Simulation summary

formula & symmetry & system & method & energy of cleavage [J/m2] \\
\hline
monoclinic ordered InSe$_{0.75}$S$_{0.25}$ & Cm, #8 & free-standing 2D crystal, 2 ML & MACE-MPA-0+D3(BJ) (machine-learned potential) & 0.3 \\